Simulation summary

| formula | system | functional | remark | result |
|---|---|---|---|---|
| amorphous In-Ga-Zn oxide (In:Ga:Zn = 4:1:1) | O atom (neighbours In at 2.19 Å (which has 5 O), In at 2.25 Å (5 O), In at 2.29 Å (5 O), In at 2.32 Å (6 O); 1.68 Å from the defect) at an O vacancy (charge +2; the missing O was bonded to 4 In; nearest metals In at 2.0 Å, In at 2.3 Å, In at 2.5 Å, In at 2.6 Å and In at 3.1 Å), 1 eV broadening, energy scale calibrated to ZnO's measured peak | LAK with a full core hole on r2SCAN geometries | not checked against measurements; a learned potential made the glass; includes a lasting rearrangement of the glass | cross section at the 1st of 3 maxima in the O K-edge NEXAFS spectrum 1.20 Mb; O K-edge XAS peak cross-section (peak 2 of 3) 0.66 Mb; O K-edge XANES peak cross-section (peak 3 of 3) 0.44 Mb |
| a-InGaZnO4 model prepared by cooling at 270 K/ps | O atom (neighbours Zn at 1.93 Å (which has 3 O), Zn at 2.02 Å (4 O), In at 2.10 Å (5 O), In at 2.25 Å (6 O); 2.25 Å from the defect) at an O vacancy (charge +2; the missing O was bonded to 1 In and 3 Zn; nearest metals Zn at 1.9 Å, Zn at 2.1 Å, In at 2.6 Å, Zn at 2.9 Å and Ga at 3.3 Å), smeared by 1 eV, energy axis anchored to the peak position measured for ZnO | LAK with a full core hole on r2SCAN geometries | not checked against measurements; a learned potential made the glass; includes a lasting rearrangement of the glass | cross section at the 1st of 4 maxima in the O K-edge NEXAFS spectrum 1.01 Mb; O K-edge XAS peak cross-section (peak 2 of 4) 0.81 Mb; O K-edge XANES peak cross-section (peak 3 of 4) 0.79 Mb; O K-edge absorption cross section at the 4th of 4 peaks 0.43 Mb |
| amorphous ternary oxide containing indium and zinc in a mole ratio of 1 to 5 | O atom (neighbours Zn at 1.93 Å (which has 4 O), Zn at 1.99 Å (4 O), Zn at 2.04 Å (4 O), Zn at 2.07 Å (5 O)), non-defective cell, melt-quench realization 2, spectrum broadened by 1 eV, photon energies calibrated using the experimental ZnO peak | r2SCAN with a full core hole | not checked against measurements; a learned potential made the glass | cross section at the 1st of 4 maxima in the O K-edge NEXAFS spectrum 0.94 Mb; O K-edge XAS peak cross-section (peak 2 of 4) 0.97 Mb; O K-edge XANES peak cross-section (peak 3 of 4) 0.64 Mb; O K-edge absorption cross section at the 4th of 4 peaks 0.39 Mb |
| amorphous ternary oxide containing indium and zinc in a mole ratio of 1 to 2 | O atom (neighbours Zn at 1.94 Å (which has 4 O), Zn at 2.05 Å (5 O), In at 2.18 Å (5 O), In at 2.24 Å (6 O)), non-defective cell, melt-quench realization 5, spectrum broadened by 1 eV, photon energies calibrated using the experimental ZnO peak | r2SCAN with half a core hole | not checked against measurements; a learned potential made the glass | cross section at the 1st of 2 maxima in the O K-edge NEXAFS spectrum 0.98 Mb; O K-edge XAS peak cross-section (peak 2 of 2) 1.21 Mb |
| amorphous In-Ga oxide (In:Ga = 1:2) | O atom (of a hydroxyl; neighbours Ga at 1.95 Å (which has 5 O), Ga at 2.06 Å (5 O), In at 2.39 Å (6 O); H at 0.973 Å; 0.97 Å from the defect) at interstitial H (charge +1; as a hydroxyl; nearest metals Ga at 2.3 Å, Ga at 2.4 Å, In at 2.8 Å, Ga at 3.0 Å and Ga at 3.0 Å), 1 eV broadening, energy scale calibrated to ZnO's measured peak | r2SCAN with half a core hole | not checked against measurements; a learned potential made the glass | cross section at the 1st of 3 maxima in the O K-edge NEXAFS spectrum 1.16 Mb; O K-edge XAS peak cross-section (peak 2 of 3) 1.38 Mb; O K-edge XANES peak cross-section (peak 3 of 3) 1.18 Mb |
| non-crystalline In–Ga–Zn oxide with [In]:[Ga]:[Zn] = 1:4:1 | O atom (neighbours Ga at 1.84 Å (which has 4 O), Ga at 1.84 Å (4 O), Zn at 1.96 Å (5 O)), quench 6, defect-free, rearranged to lower energy, 1 eV broadening, energies calibrated to expt. ZnO peak | LAK with a full core hole on r2SCAN geometries | not checked against measurements; a learned potential made the glass | cross section at the 1st of 2 maxima in the O K-edge NEXAFS spectrum 1.33 Mb; O K-edge XAS peak cross-section (peak 2 of 2) 0.43 Mb |
| non-crystalline In–Ga–Zn oxide with [In]:[Ga]:[Zn] = 2:3:1 | O atom (neighbours Ga at 1.83 Å (which has 4 O), Ga at 1.86 Å (4 O), Ga at 1.92 Å (5 O)), non-defective cell, melt-quench realization 8, spectrum broadened by 1 eV, photon energies calibrated using the experimental ZnO peak | LAK with a full core hole on r2SCAN geometries | not checked against measurements; a learned potential made the glass | cross section at the 1st of 2 maxima in the O K-edge NEXAFS spectrum 1.18 Mb; O K-edge XAS peak cross-section (peak 2 of 2) 0.51 Mb |
| amorphous In-Ga oxide (In:Ga = 2:1) | O atom (of a hydroxyl; neighbours Ga at 1.91 Å (which has 5 O), Ga at 2.08 Å (5 O), In at 2.52 Å (6 O); H at 0.978 Å; 0.98 Å from the defect) at interstitial H (charge +1; as a hydroxyl; nearest metals Ga at 2.4 Å, In at 2.4 Å, Ga at 2.6 Å, Ga at 2.6 Å and In at 2.8 Å), 1 eV broadening, energy scale calibrated to ZnO's measured peak | LAK with a full core hole on r2SCAN geometries | not checked against measurements; a learned potential made the glass; includes a lasting rearrangement of the glass | cross section at the 1st of 2 maxima in the O K-edge NEXAFS spectrum 1.33 Mb; O K-edge XAS peak cross-section (peak 2 of 2) 1.16 Mb |
| amorphous ternary oxide containing indium and zinc in a mole ratio of 5 to 1 | O atom (neighbours In at 2.14 Å (which has 6 O), In at 2.15 Å (5 O), In at 2.15 Å (6 O), In at 2.17 Å (6 O)), quench 7, defect-free, rearranged to lower energy, 1 eV broadening, energies calibrated to expt. ZnO peak | r2SCAN with half a core hole | not checked against measurements; a learned potential made the glass | cross section at the 1st of 4 maxima in the O K-edge NEXAFS spectrum 1.09 Mb; O K-edge XAS peak cross-section (peak 2 of 4) 0.70 Mb; O K-edge XANES peak cross-section (peak 3 of 4) 0.95 Mb; O K-edge absorption cross section at the 4th of 4 peaks 0.56 Mb |
| non-crystalline In–Ga–Zn oxide with [In]:[Ga]:[Zn] = 2:1:1 | O atom (of a hydroxyl; neighbours Ga at 1.94 Å (which has 4 O), Zn at 2.19 Å (5 O), Zn at 2.31 Å (4 O); H at 0.973 Å; 0.97 Å from the defect) at interstitial H (charge +1; as a hydroxyl; nearest metals Zn at 2.4 Å, Ga at 2.5 Å, In at 2.7 Å, Zn at 2.8 Å and Ga at 3.1 Å), smeared by 1 eV, energy axis anchored to the peak position measured for ZnO | r2SCAN with a full core hole | not checked against measurements; a learned potential made the glass | peak photoabsorption cross section in the single-peaked O K-edge spectrum 1.93 Mb |
| amorphous In-Ga oxide (In:Ga = 1:1) | O atom (neighbours Ga at 1.88 Å (which has 4 O), Ga at 1.98 Å (5 O), In at 2.20 Å (5 O), In at 2.61 Å (5 O); 2.25 Å from the defect) at an O vacancy (charge 0; the missing O was bonded to 3 In and 1 Ga; nearest metals In at 1.7 Å, In at 2.0 Å, In at 2.4 Å, Ga at 2.4 Å and Ga at 3.4 Å), 1 eV broadening, energy scale calibrated to ZnO's measured peak | r2SCAN with half a core hole | not checked against measurements; a learned potential made the glass | cross section at the 1st of 4 maxima in the O K-edge NEXAFS spectrum 0.60 Mb; O K-edge XAS peak cross-section (peak 2 of 4) 0.91 Mb; O K-edge XANES peak cross-section (peak 3 of 4) 1.16 Mb; O K-edge absorption cross section at the 4th of 4 peaks 1.06 Mb |
| amorphous Ga2O3 | O atom (of a hydroxyl; neighbours Ga at 1.88 Å (which has 4 O), Ga at 1.94 Å (5 O); H at 0.976 Å; 0.98 Å from the defect) at interstitial H (charge +1; as a hydroxyl; nearest metals Ga at 2.5 Å, Ga at 2.5 Å, Ga at 2.8 Å, Ga at 2.9 Å and Ga at 3.2 Å), smeared by 1 eV, energy axis anchored to the peak position measured for ZnO | r2SCAN with a full core hole | not checked against measurements; a learned potential made the glass; includes a lasting rearrangement of the glass | cross section at the 1st of 2 maxima in the O K-edge NEXAFS spectrum 1.38 Mb; O K-edge XAS peak cross-section (peak 2 of 2) 1.29 Mb |
| amorphous ternary oxide containing indium and zinc in a mole ratio of 2 to 1 | O atom (of a hydroxyl; neighbours Zn at 2.00 Å (which has 4 O), In at 2.18 Å (6 O), In at 2.26 Å (6 O); H at 1.011 Å; 1.01 Å from the defect) at interstitial H (charge +1; as a hydroxyl; nearest metals Zn at 2.3 Å, In at 2.6 Å, In at 2.7 Å, In at 2.8 Å and In at 2.8 Å), smeared by 1 eV, energy axis anchored to the peak position measured for ZnO | r2SCAN with a full core hole | not checked against measurements; a learned potential made the glass | cross section at the 1st of 2 maxima in the O K-edge NEXAFS spectrum 0.83 Mb; O K-edge XAS peak cross-section (peak 2 of 2) 1.27 Mb |